First-principles data

Crystal; Space group; Functional; Result
ZrIrNi2Si4; Pm; SCAN; density of states within about 0.4 eV of the Fermi level 0.339 states/eV per atom
Co3Pt2Cu3; P-4m2; PBE; "density of states within about 0.4 eV of the Fermi level 0.993 states/eV per atom; spin polarisation near the Fermi level -61.73 %; largest spin moment on one atom 1.790 μB"